Simulation summary

Compound, Symmetry, System, Functional, Cell volume per atom [Å^3/atom]
Hf2RuPdP2, "Cm, #8", -, DFT (r2SCAN), 17.6
RuCo2Ni2Si10, "R3m, #160", P = 12 GPa, GFN1-xTB (tight binding), 13.6
Li2BeSiTe4, "Ama2, #40", -, DFT (PBEsol), 27.0
LiVSe2, "R3m, #160", -, PET-OMAD-S (machine-learned potential), 16.4